Simulation summary

rev-vdW-DF2 run on clean (110) facet of NiAl, ordered monolayer of the phosphonic acid C11H23O3P (R-PO(OH)2 → RPO3H* + ½ H2, R = undec-10-enyl), 3.46 molecules per nm², 2 per cell (remark: this kind of calculation missed its lab check; such changes were mostly too negative) finished: work function shift ΔΦ on coating = -1.43 eV
r²SCAN run on GaN [P63mc], iron on the gallium site at the undissociated basal-plane screw dislocation, Burgers vector 1/3⟨11-20⟩, line along ⟨11-20⟩, core structure: shuffle set, in the middle of a six-membered ring, one defect per 12.7 Å of line (remark: this method missed its lab check in Si) finished: defect–dislocation interaction energy, attraction counted as positive, Fermi energy 0.16 eV above the valence band edge = 0.62 eV, defect–dislocation interaction energy, attraction counted as positive, Fermi energy 2.15 eV above the valence band edge = 0.73 eV
r²SCAN run on HfO2 [Pca21], C on O's site next to C on O's site, charge -2, at a 3-fold site of O and a 4-fold site of O, C1 symmetry, local vibrational mode: the 2nd highest of 2, an asymmetric Hf-C-Hf stretch (remark: its lab check passed, but had no case like this; may lie within the host's longitudinal optical band) finished: harm. freq. = 817 cm⁻¹
r²SCAN run on rhombohedral LaAlO3 [R-3c], H_{i}–H_{i} complex, charge +2, Ci symmetry, local vibrational mode: the 4th highest of 5, shared by the defect's H and H finished: deuterium isotope shift of the vibrational frequency in the harmonic approximation (both defect H atoms replaced by D) = -323.2 cm⁻¹, harmonic H/D frequency ratio with both H atoms of the defect replaced by D = 1.400
r2SCAN molecular dynamics run on free-standing single-layer graphene, one impact of a neutral 50 eV Ar atom, incident along the normal, aimed at a point 0.1 Å from the middle of the widest gap between the top atoms, on a line that passes 1.32 Å from C at the top and 1.36 Å from C at the top, slab at 0 K, depths below the host's highest atom, negative above it (remark: one trajectory, not a mean) finished: kinetic energy of the substrate at t = 0.8 fs = 0.00 eV, kinetic energy of the substrate at t = 5 fs = 0.00 eV, kinetic energy of the substrate at t = 9.3 fs = 0.06 eV, kinetic energy of the substrate at t = 13.8 fs = 1.40 eV, kinetic energy of the substrate at t = 16 fs = 3.49 eV, kinetic energy of the substrate at t = 21.4 fs = 11.25 eV
RPBE//rev-vdW-DF2 run on B–hfac bond cleavage on Rh(100) (BOC(CF3)(CHC(CF3)(O))* → hfac* + B*), hfac: hexafluoroacetylacetonate finished: intrinsic activation energy of the surface step, from the adsorbed reactant = 0.98 eV
r2SCAN + T-matrix and Boltzmann transport run on ZnInGaO4 [R3m], Sb on Ga's site, ordered model, neutral, 1e20 defects/cm³, 300 K, relaxation-time approximation (remark: this method missed its lab check; the real, disordered material conducts heat much less well; rough, as an atom is too loosely held to be harmonic) finished: MFP below which phonons contribute 50% of the lattice thermal conductivity = 54 nm
optB86b-vdW on r2SCAN geometries run on Ta [Im-3m], vacancy-assisted lanthanum migration, on Ta's site, paired with a vacancy of Ta (remark: not checked against measurements) finished: Em (3D) = 1.48 eV, E_saddle,max (solute hops) − E_min (solute–vacancy pair) = 1.48 eV, vacancy–solute binding energy, positive for attraction = 1.39 eV
HSE run on AlN, Li_{Al}–Ti_{Al} complex, charge -2, spin 1/2, about Cs symmetry, nucleus: N with 3 Al at 1.86 to 1.87 Å and 1 Ti at 2.16 Å, 2.16 Å from the atom with the most spin finished: smallest-magnitude principal value of the ¹⁴N hyperfine tensor = -0.99 MHz, intermediate-magnitude principal value of the ¹⁴N hyperfine tensor = -4.03 MHz, A(¹⁴N) principal value (largest in magnitude) = -4.09 MHz, core contribution to A_iso(¹⁴N) = -0.21 MHz
HISS run on As dangling bond (backed by one As, one Ga and one In) with S in place of the As near the interface of Al2O3 on As-terminated In0.5Ga0.5As(001), 1.3 Å into the In0.5Ga0.5As from interface 2, the lower As-terminated (001) face of In0.5Ga0.5As against Al2O3 (remark: one site in one model; one charge is only metastable; the same calculation in HSE06 missed its lab check) finished: energy of the 0/-1 transition level relative to the valence-band edge of In0.5Ga0.5As = 0.90 eV, energy of the 0/-2 transition level relative to the valence-band edge of In0.5Ga0.5As = 0.85 eV
r²SCAN run on bixbyite Y2O3, Ge_{Y}–O_{i} complex, in its lowest form at each charge (remark: not checked against measurements) finished: relaxation volume at charge +1, Fermi level at the top of the valence band = -5.4 Å^3, Ω_rel for q = +1 with EF at the conduction-band minimum = -1.0 Å^3, min. slope of formation energy vs. (001) biaxial tensile strain across orientational variants of the defect, q = +1, EF = VBM = 24 meV/%, maximum dE_f/dε over defect orientations for biaxial tensile strain in the (001) plane, q = +1, EF at the VBM = 64 meV/%, dE_f/dε for uniaxial stress ∥ [110] (ε > 0 in tension, q = +1, EF = E_VBM, min. over orientations) = -20 meV/%, upper limit over orientations of the formation energy vs. tensile strain slope, uniaxial stress along [110], charge +1, Fermi energy at the valence band edge = 48 meV/%
r²SCAN run on amorphous In-Ga-Zn oxide (In:Ga:Zn = 1:4:1), Ga atom (bonded to 5 O; 3.25 Å from the defect) at interstitial H (charge +1; as a hydroxyl; nearest metals Zn at 2.5 Å, Ga at 2.6 Å, In at 2.6 Å, Ga at 2.8 Å and Ga at 2.8 Å) (remark: such values missed their lab check; a learned potential made the glass; includes a lasting rearrangement of the glass) finished: ⁷¹Ga quadrupole coupling constant (C_Q) = -37.0 MHz, quadrupole asymmetry parameter η = 0.26
GGA-PBEsol run on (Sr, Ta)-codoped t-ZrO2 (P42/nmc) with dopants on 3.12% and 6.25% of cation sites, respectively, stress-free, one quasi-random Zr29Ta2SrO64 cell (remark: the same calculation in r2SCAN+rVV10 missed its lab check) finished: energy referenced to the polar Pca21 structure = 21.3 meV per formula unit
r2SCAN+rVV10 run on H-terminated InN(0001), reaction GaCl(g) + H* → GaHCl* (insertion in a surface bond) at a surface In atom, H on three top atoms in four, 1.30 nm² cell finished: Bader charge on the reacting In atom in the transition state = 1.40 e, Bader charge on the reacting H atom in the transition state = -0.33 e, Bader charge on the reacting Ga atom in the transition state = 0.76 e
a mean-field microkinetic model on optB88-vdW//rev-vdW-DF2 (worse than guessing on published processes) run on [Cu(Me-amd)]2/Al(CH3)3 thermal ALD of Cu on Cu(111), doses: 10 Pa for 2 s then 100 Pa for 10 s, with 5 s purges, Me-amd: N,N'-dimethylacetamidinate (remark: this model missed its lab check; the precursor already loosens a ligand as it lands; the model has no sink for the precursor's carbon, so any that stays limits growth; unlimited, CVD-like growth from an endless supply of gas, with solid C favoured; not yet steady) finished: net growth per cycle (GPC) of Cu at 200 °C = 30 atoms/nm²
r2SCAN+rVV10 run on Ge(100)-(2×1), with one OH and one H on each dimer, and every OH on the same side of the row, etch step (*Ge)2(*GeH)Ge(OH) + HBr(g) → (*Ge)2GeBr(OH) + *GeH2 (HBr breaking the Ge-Ge dimer bond), at the Ge that starts bonded to O at 1.80, Ge at 2.44, Ge at 2.45 and Ge at 2.51 Å, whose 2.51 Å bond breaks, 1.28 nm² cell (remark: not checked against measurements; a proton is already shared or passed in the adsorbed state) finished: adsorption energy E_ads before reaction (negative = exothermic) = -0.97 eV